Formula & Case & Theory & Remark & Bader charge of Al (ground state) [e] & Bader charge of Al (with the core hole, counting its charge) [e] & Adsorbate's gain of Bader electrons with the core hole (which overstates the charge transfer) \\
\hline
dimerized (100) surface of Si$_{0.5}$Ge$_{0.5}$ with (2×1) periodicity and one chlorine atom adsorbed on each dimer atom & Al atom (in CH3AlCl; bonded to C and Cl, and to 2 Cl of the surface) of reacted AlMe2Cl (split into CH3AlCl2 (with Cl from the slab, on Cl) and CH3 (on Si)), coverage = 0.82/nm2 & r2SCAN on r2SCAN+rVV10 geometries & one random arrangement of the alloy; other products may be lower & 2.33 & 2.41 & 0.41 \\